Task: estimate the HSE06 hybrid DFT result for Al3BN2P2 [#115] (+2.4% isotropic strain within the (001) plane).
Answer: perpendicular strain ε⊥ along the (001) normal -2.625 %

Q: What does rVV10 give for Mo2PtNbSe8 [#25] (remark: without LO-TO splitting)?
A: The top zone-centre optical mode is 291 cm-1.

Q: What does r2SCAN meta-GGA give for AgLiSe [#31]?
A: The a-axis lattice constant is 4.247 Å, the lattice constant b is 6.323 Å, the unit cell dimension c is 4.491 Å, the density is 5.336 g/cm3, the average nearest-neighbor distance is 2.567 Å and the average distance between Se and its 7 nearest neighbours is 2.615 Å.

Q: What does rVV10 give for MoHfSe2Te2 [#187]?
A: The lowest Γ-point phonon frequency excluding acoustic modes (imaginary reported as negative) is 18.09 cm-1.

Q: What does r2SCAN meta-GGA give for SrRhSn [P4/nmm] (remark: doubtful: the average over energy may be far from the value at the Fermi level itself, and can even change the other way)?
A: The mean density of states in a window of roughly ±0.2 eV centred on EF is 0.782 states/eV per atom.

Task: estimate the HSE06+BSE result for aluminium vanadate (AlVO4) [#216].
Answer: lowest direct exciton binding energy 2.836 eV and lowest bright exciton energy 2.784 eV

Q: What does r2SCAN+rVV10 give for MgTi2Au3 [P4/mmm]?
A: The E_f is -0.48 eV per atom.

Task: estimate the r2SCAN+SOC result for GaSc2Y3N6 [#12].
Answer: calculated minimum vertical band gap 0.889 eV

Task: estimate the optB88-vdW result for Al2Se5 [#12].
Answer: me* 0.26 m_0

Q: What does HSE12 give for Cu3TlO2 [#3]?
A: The calculated electronic band gap is 1.02 eV.

Task: estimate the PET-OMat-S (machine-learned potential) result for hexagonal tungsten mononitride [#187] (remark: without LO-TO splitting).
Answer: top zone-centre optical mode 387 cm-1

Q: What does SevenNet-l3i5 (machine-learned potential) give for ZrMn3CoCu [R3m]?
A: The E_f is -0.03 eV per atom.